Calculated properties

Q: What does DFT (PBE) give for CdPbTe₂ [R3m, no. 160]?
A: The effective mass of electrons is 0.22 m_e.

Q: What does r2SCAN+D3(BJ) give for GeBr₄ [P2₁/c, no. 14]?
A: The effective mass of electrons is 1.01 m_e.

Q: What does GFN1-xTB (tight binding) give for Ti₃SiO₈ [C2/m, no. 12] (-0.8% biaxial strain in the (001) plane) (remark: doubtful)?
A: The effective mass of electrons is 1.55 m_e.

Task: estimate the DFT (PBEsol) result for BaAl2HfO6 [P4/mmm] (at 10 GPa).
Answer: effective mass of electrons 0.50 m_e

Q: What does DFT (LDA) give for ordered WSe₁.₅Te₀.₅ [P3m1, no. 156] (at 4 GPa)?
A: The effective mass of electrons is 0.42 m_e.

Task: estimate the DFT (r2SCAN) result for AlInCdO₄ [R3m, no. 160].
Answer: effective mass of electrons 0.26 m_e

Q: What does PBE+D3(BJ) give for CdSnO2 [P4/nmm] (at 0.5 GPa)?
A: The effective mass of electrons is 0.60 m_e.

Task: estimate the DFT (PBEsol) result for Zn3STe2 [C222] (+2.4% biaxial strain in the (001) plane).
Answer: effective mass of electrons 0.10 m_e

Q: What does DFT (PBE) give for ZrSiO₄ [Pmc2₁, no. 26] (remark: doubtful)?
A: The effective mass of electrons is 1.52 m_e.

Q: What does DFT (PBEsol) give for InSc₆YN₈ [C2/m, no. 12] (+3% biaxial strain in the (001) plane)?
A: The effective mass of electrons is 0.26 m_e.

Q: What does LAK give for TiZrBa₂O₆ [Fm-3m, no. 225]?
A: The effective mass of electrons is 0.72 m_e.

Q: What does DFT (PBEsol) give for GaB₄N₅ [R3m, no. 160] (+2% biaxial strain in the (10-10) plane)?
A: The effective mass of electrons is 0.49 m_e.

Task: estimate the MS2 result for zinc blende Si₀.₅Ge₀.₅.
Answer: effective mass of electrons 0.27 m_e

Q: What does DFT (LDA) give for NbTaLi₂O₆ [C2/m, no. 12]?
A: The effective mass of electrons is 1.39 m_e.

Task: estimate the PBE+D3(BJ) result for InGa3TeSe3 [P3m1] (+2.4% shear strain between [1-100] and [11-20]) (remark: doubtful: the gap is so narrow that the bands may be inverted).
Answer: effective mass of electrons 0.07 m_e

Q: What does vdW-DF-cx give for ordered CsCl₀.₆Br₀.₄ [Cmmm, no. 65]?
A: The effective mass of electrons is 0.34 m_e.

Q: What does DFT (PBE) give for VTa₃O₁₀ [Pm, no. 6] (remark: doubtful)?
A: The effective mass of electrons is 2.67 m_e.

Q: What does GLLB-SC give for 4H-SiC [P6₃mc, no. 186]?
A: The effective mass of electrons is 0.36 m_e.
Experimentally, it has an electron mass of 0.36 m_e (4H, conductivity).

Task: estimate the DFT (r2SCAN) result for SnSi₁₁ [C2, no. 5] (on the lattice of GeSi11) (remark: doubtful).
Answer: effective mass of electrons 0.27 m_e

Task: estimate the PBE+D3 result for ZnSn₂CaO₄ [I4mm, no. 107].
Answer: effective mass of electrons 0.38 m_e

Task: estimate the DFT (PBEsol) result for wurtz-stannite SnCdLi₂S₄ (-1.5% biaxial strain in the (010) plane).
Answer: effective mass of electrons 0.26 m_e

Task: estimate the DFT (PBE) result for ordered Ge₀.₂Si₀.₈C [I-4m2, no. 119] (remark: doubtful).
Answer: effective mass of electrons 0.30 m_e

Q: What does DFT (LDA) give for AlGa3P4 [P-43m]?
A: The effective mass of electrons is 0.31 m_e.

Q: What does DFT (r2SCAN) give for TiGeSi₂O₈ [P3m1, no. 156] (at 20 GPa)?
A: The effective mass of electrons is 0.87 m_e.

Q: What does revPBE give for HfZrSr₂O₆ [P4/mmm, no. 123] (at 8 GPa)?
A: The effective mass of electrons is 0.49 m_e.

Q: What does DFT (PBEsol) give for ordered Ga₀.₅Al₀.₅P [P3m1, no. 156] (-1.2% biaxial strain in the (11-20) plane) (remark: doubtful)?
A: The effective mass of electrons is 0.29 m_e.

Q: What does DFT (PBE) give for ordered Hf₀.₂₅Zr₀.₇₅O₂ [I-42m, no. 121]?
A: The effective mass of electrons is 0.84 m_e.

Task: estimate the DFT (PBE) result for Zr₃La₄O₁₂ [R-3, no. 148] (+1.6% biaxial strain in the (10-10) plane).
Answer: effective mass of electrons 1.67 m_e

Task: estimate the DFT (LDA) result for BiScSb2Te6 [R3m] (remark: doubtful).
Answer: effective mass of electrons 0.56 m_e

Q: What does DFT (PBE) give for MgCd3S4 [R3m] (+0.8% uniaxial strain along [0001]) (remark: doubtful: the differences between the cells may be largely numerical noise or rounding)?
A: The effective mass of electrons is 0.17 m_e.

Q: What does optB88-vdW give for MoWS₃Se [P3m1, no. 156] (+2% biaxial strain in the (0001) plane, other dimensions held)?
A: The effective mass of electrons is 0.43 m_e.

Task: estimate the PBE+D4 result for AlLiF₄ [Cmmm, no. 65].
Answer: effective mass of electrons 0.62 m_e